First-principles data

Within rev-vdW-DF2//r2SCAN+rVV10, the reaction CoCp(CO)2 → CoCp(CO)2* (between the inhibitors; CoCp(CO)2 = dicarbonyl(cyclopentadienyl)cobalt) at a full inhibitor layer of (dimethylamino)trimethylsilane (bound by SiMe3(NMe2) → SiC5H14N* + ½ H2; 1.9 per nm²) on pristine Ru(0001) (1.57 nm² supercell) (remark: not checked against measurements; its electronic state is in doubt; other bonds change too; the inhibitors move aside, over an unknown barrier) is found to have a reaction energy (from the separated reactants to the adsorbed products) of -2.15 eV.

The reaction Et* + H* → C2H6 (ligand's removal by adsorbed hydrogen; following C2H6 → Et* + H*) on bare Mo(110) surface (1.12 nm² surface cell) was studied in RPBE//r2SCAN+rVV10 (remark: not checked against measurements), where its reaction energy (to the separated products) equals 0.05 eV, its reaction energy (to the adsorbed products, before desorption) equals 0.32 eV and its desorption energy of the gaseous product equals -0.27 eV.